the reaction cyclo[CCCH2CH2CCH(O)CH2CH2]* → cyclo[CCCH2CH2CH(O)CCH2CH]* + H* on Ir(100); rev-vdW-DF2; breaking C-H bond distance at the TS: 1.49 Å; imaginary frequency of the transition state (magnitude, rigid slab): 829 cm^-1; Q_ads^TS (Bader, net): -0.88 e; ΔE_ZPE‡ for the forward reaction: -0.17 eV
decomposition of surface-bound HCOOH to surface-bound COOH and H on Ru(0001) with 5.9 coadsorbed CH3 per nm², slab cell with a surface area of 1.02 nm²; rev-vdW-DF2; breaking C-H bond distance at the TS: 1.34 Å; imaginary frequency of the transition state (magnitude, rigid slab): 213 cm^-1; Q_ads^TS (Bader, net): -0.59 e; ΔE_ZPE‡ for the forward reaction: -0.11 eV
decomposition of surface-bound (CH3)3CNH2 to surface-bound CH3C(CH2)(CH3)NH2 and H on Rh(111) with 3.0 coadsorbed CH2CHCH2 per nm², slab cell with a surface area of 1.01 nm²; rev-vdW-DF2; breaking C-H bond distance at the TS: 1.52 Å; imaginary frequency of the transition state (magnitude, rigid slab): 945 cm^-1; Q_ads^TS (Bader, net): 0.06 e; ΔE_ZPE‡ for the forward reaction: -0.17 eV
decomposition of surface-bound CH3OH to surface-bound CH2OH and H on Mo(110) with 1.7 coadsorbed C6H6 per nm², slab cell with a surface area of 1.75 nm²; rev-vdW-DF2; breaking C-H bond distance at the TS: 1.45 Å; imaginary frequency of the transition state (magnitude, rigid slab): 1090 cm^-1; Q_ads^TS (Bader, net): -0.41 e; ΔE_ZPE‡ for the forward reaction: -0.17 eV
reaction Ti(N(CH3)2)4* → Ti(CH3NCH2)(N(CH3)2)3* + H* on Si-terminated C54-TiSi2(111) precovered with 5.5 I per nm², slab cell with a surface area of 1.82 nm²; rev-vdW-DF2 (remark: the barrier may be too high, as the path starts above the reactants' lowest state); breaking C-H bond distance at the TS: 1.59 Å; imaginary frequency of the transition state (magnitude, rigid slab): 868 cm^-1; Q_ads^TS (Bader, net): 0.22 e; ΔE_ZPE‡ for the forward reaction: -0.12 eV
surface reaction Ni(CH2CHCH2)2* → Ni(CH2CHCH2)(CH2CCH2)* + H* over Si-terminated NiSi2(111) with a preadsorbed H density of 7.8 per nm², slab cell with a surface area of 1.15 nm²; rev-vdW-DF2 (remark: the layer rearranges into a higher form than its reference, and a lower one may exist; the barrier may be too low, as DFT didn't follow the whole path); breaking C-H bond distance at the TS: 1.74 Å; imaginary frequency of the transition state (magnitude, rigid slab): 763 cm^-1; Q_ads^TS (Bader, net): -1.38 e; ΔE_ZPE‡ for the forward reaction: -0.17 eV
surface reaction CH2CCHN* → CH2CCN* + H* over θ-CuAl2(101) (Al/Cu termination); rev-vdW-DF2 (remark: the surface itself rearranges); breaking C-H bond distance at the TS: 1.60 Å; imaginary frequency of the transition state (magnitude, rigid slab): 846 cm^-1; Q_ads^TS (Bader, net): -2.71 e; ΔE_ZPE‡ for the forward reaction: -0.19 eV
the reaction C2H4* → CH2CH* + H* on Al-terminated Ni2Al3(10-11); rev-vdW-DF2; breaking C-H bond distance at the TS: 1.85 Å; imaginary frequency of the transition state (magnitude, rigid slab): 712 cm^-1; Q_ads^TS (Bader, net): -1.56 e; ΔE_ZPE‡ for the forward reaction: -0.17 eV
reaction W(C6H6)2* → W(cyclo[CCHCHCHCHCH])(C6H6)* + H* on W(110); rev-vdW-DF2; breaking C-H bond distance at the TS: 1.58 Å; imaginary frequency of the transition state (magnitude, rigid slab): 1000 cm^-1; Q_ads^TS (Bader, net): -0.98 e; ΔE_ZPE‡ for the forward reaction: -0.15 eV
surface reaction Pt(CH2CHCH2)2(ads) + O(ads) → Pt(CH2CHCH2)(CH2CHCH)(ads) + OH(ads) on Pt(111); rev-vdW-DF2; breaking C-H bond distance at the TS: 1.38 Å; d(H–O) at the transition state for the incipient bond: 1.25 Å; imaginary frequency of the transition state (magnitude, rigid slab): 1468 cm^-1; Q_ads^TS (Bader, net): -0.30 e; ΔE_ZPE‡ for the forward reaction: -0.15 eV
dissociation of C2H5* into CH3CH* and H* on the Si-terminated HfSi(210) surface (lattice parameters b < c < a); rev-vdW-DF2; breaking C-H bond distance at the TS: 1.62 Å; imaginary frequency of the transition state (magnitude, rigid slab): 828 cm^-1; Q_ads^TS (Bader, net): -1.23 e; ΔE_ZPE‡ for the forward reaction: -0.17 eV
reaction Mo(N(CH3)2)4* → Mo(CH3NCH2)(N(CH3)2)3* + H* on Si-terminated Mo5Si3(110); rev-vdW-DF2; breaking C-H bond distance at the TS: 1.61 Å; imaginary frequency of the transition state (magnitude, rigid slab): 957 cm^-1; Q_ads^TS (Bader, net): -1.06 e; ΔE_ZPE‡ for the forward reaction: -0.18 eV
CH3NCH* dissociation to CH3NC* + H* on the RuAl(110) surface exposing both Al and Ru; rev-vdW-DF2; breaking C-H bond distance at the TS: 1.41 Å; imaginary frequency of the transition state (magnitude, rigid slab): 654 cm^-1; Q_ads^TS (Bader, net): -0.43 e; ΔE_ZPE‡ for the forward reaction: -0.17 eV
reaction MeCpH* → (MeCp)* + H* on Si-terminated ZrSi2(021) (axes c < a < b), MeCpH: 1-methylcyclopentadiene; rev-vdW-DF2; breaking C-H bond distance at the TS: 1.46 Å; imaginary frequency of the transition state (magnitude, rigid slab): 997 cm^-1; Q_ads^TS (Bader, net): -0.77 e; ΔE_ZPE‡ for the forward reaction: -0.18 eV
the reaction Rh(Cp)* → Rh(cyclo[CCHCHCHCH])* + H* on Al/Rh-terminated RhAl(110) precovered with 3.0 Cl per nm², 1.01 nm² cell; rev-vdW-DF2; breaking C-H bond distance at the TS: 1.65 Å; imaginary frequency of the transition state (magnitude, rigid slab): 756 cm^-1; Q_ads^TS (Bader, net): -0.84 e; ΔE_ZPE‡ for the forward reaction: -0.18 eV